{"formula": "w-AlN", "case": "V_Al–Ge_Al pair, charge +1, spin 3/2, about Cs symmetry, nucleus: Al with 4 N at 1.87 to 1.90 Å, 3.18 Å from the atom with the most spin, mean of 2 alike", "xc": "PBEsol on HSE06 geometries", "remark": "the isotropic part lacks core polarization", "²⁷Al isotropic hyperfine coupling constant [MHz]": -7.58, "b(²⁷Al) = (A∥ − A_iso)/2 [MHz]": 0.28}
{"formula": "α-Al2O3", "sg": "R-3c", "case": "Zn on Al's site next to Zr on Al's site, charge -1, spin 1/2, about C1 symmetry, nucleus: Al with 6 O at 1.78 to 2.01 Å, 3.64 Å from the atom with the most spin", "xc": "HSE06 hybrid DFT", "remark": "the isotropic part lacks core polarization", "²⁷Al isotropic hyperfine coupling constant [MHz]": 25.3, "b(²⁷Al) = (A∥ − A_iso)/2 [MHz]": 1.21}
{"formula": "tetragonal rutile SnO2", "case": "In_Sn–Al_Sn pair, charge -1, spin 1/2, about Cs symmetry, nucleus: Al with 6 O at 1.86 to 2.06 Å, part of the defect, 2.06 Å from the atom with the most spin", "xc": "r2SCAN on HSE06 geometries", "remark": "the isotropic part lacks core polarization", "²⁷Al isotropic hyperfine coupling constant [MHz]": -15.1, "b(²⁷Al) = (A∥ − A_iso)/2 [MHz]": 0.73}
{"formula": "monoclinic ZrO2", "case": "Ga_Zr–Al_Zr pair, charge -1, spin 1/2, about C1 symmetry, nucleus: Al with 6 O at 1.88 to 2.04 Å, part of the defect, 1.94 Å from the atom with the most spin", "xc": "PBEsol on HSE06 geometries", "remark": "this charge is never the stable one; the isotropic part lacks core polarization", "²⁷Al isotropic hyperfine coupling constant [MHz]": -21.2, "b(²⁷Al) = (A∥ − A_iso)/2 [MHz]": 0.83}